First-principles data

AM05 gives Mg2N2Sr (space group P-3m1, trigonal) ((0001) in-plane biaxial strain of -1%) a strain energy of 2.109 meV atom⁻¹ and a mean in-plane normal stress in the tension-positive convention of -2.259 GPa.
r²SCAN predicts that ilmenite magnesium titanate (uniaxial strain ε = -1.2% along [1-100]) has a strain energy of 1.251 meV atom⁻¹ and a tension-positive uniaxial stress of -3.269 GPa.
SevenNet-l3i5 (machine-learned potential) gives InOSn3 (space group Pm-3m, cubic) ((001) in-plane biaxial strain of +2%) a strain energy of 1.591 meV atom⁻¹ and a mean in-plane normal stress in the tension-positive convention of 0.535 GPa.
r²SCAN predicts that BGaP2 (space group P3m1, trigonal) ((10-10) in-plane biaxial strain of +2.4%) has a strain energy of 15.56 meV atom⁻¹ and a mean in-plane normal stress in the tension-positive convention of 6.352 GPa.
r²SCAN predicts that ordered Hg0.5Zn0.5S (space group Pna21, orthorhombic) (+2% biaxial strain in (001), no Poisson relaxation) has a strain energy of 8.334 meV atom⁻¹ and a mean in-plane normal stress in the tension-positive convention of 2.845 GPa.
GGA-PBEsol gives ordered Cd0.5Zn0.5Se0.75Te0.25 (space group Pm, monoclinic) ([001], [010] shear strain component = +2.25%) a strain energy of 0.776 meV atom⁻¹ and a stress in shear of 0.416 GPa.
PET-OMat-S (machine-learned potential) gives B2GaO6Sr (space group R-3, rhombohedral) (+1% biaxial strain in (0001), no Poisson relaxation) a strain energy of 2.081 meV atom⁻¹ and a mean in-plane normal stress in the tension-positive convention of 2.780 GPa.
r²SCAN+D4 gives Ag2O7P2 (space group C2/m, monoclinic) ([001], [010] shear strain component = +3.38%) a strain energy of 1.989 meV atom⁻¹ and a stress in shear of 1.478 GPa.
r²SCAN predicts that SSc2Se2 (space group Immm, orthorhombic) ((001) in-plane biaxial strain of -1.5%) has a strain energy of 5.670 meV atom⁻¹ and a mean in-plane normal stress in the tension-positive convention of -2.554 GPa.
optB88-vdW gives Au3RbSi (space group R3m, rhombohedral) (+1.5% biaxial strain in (11-20), no Poisson relaxation) a strain energy of 4.782 meV atom⁻¹ and a mean in-plane normal stress in the tension-positive convention of 2.061 GPa.
r²SCAN+D4+SOC gives ordered In0.25Al0.75P0.5Sb0.5 (space group R3m, rhombohedral) ((0001) in-plane biaxial strain of +1%) a strain energy of 2.257 meV atom⁻¹ and a mean in-plane normal stress in the tension-positive convention of 1.379 GPa.
DFT-LDA gives wurtzite gallium nitride (space group P63mc, hexagonal) ([1-100], [11-20] shear strain component = +4.5%) a strain energy of 7.758 meV atom⁻¹ and a stress in shear of 4.936 GPa.
GGA-PBEsol gives beta-TaNO (space group P21/c) (+2% biaxial strain in the (001) plane) a strain energy of 13.92 meV atom⁻¹ and a mean in-plane normal stress in the tension-positive convention of 10.23 GPa.
Stillinger-Weber (force field) predicts that CdZn3Hg2S5Se (space group Cm) (+2.4% biaxial strain in the (001) plane) has a strain energy of 9.823 meV atom⁻¹ and a mean in-plane normal stress in the tension-positive convention of 2.827 GPa.
AM05 predicts that BiFTe (space group P63mc, hexagonal) ((0001) in-plane biaxial strain of +1%) has a strain energy of 1.226 meV atom⁻¹ and a mean in-plane normal stress in the tension-positive convention of 0.725 GPa.
WC predicts that A-type lanthanum oxide (uniaxial strain ε = -0.75% along [1-100]) has a strain energy of 0.338 meV atom⁻¹ and a tension-positive uniaxial stress of -0.858 GPa.